Calculated properties

crystal, case, method, remark, "polarisation-induced change in mean electron barrier Δφn (both interfaces, up state minus down state) [eV]"
V(001)/P4mm-PbTiO₃(001)/V(001) junction in short circuit, "16 cation planes thick, ending in TiO2 below and PbO above, bcc V strained to fit the film, abrupt single-domain model", LDA on r2SCAN+rVV10 geometries, "not checked against measurements; the electrode is strained by up to 7.9%; carriers spilled into the film in r2SCAN+rVV10, so barriers and fields reflect a pinned band edge, not the interface; sensitive to the k-mesh", 0.14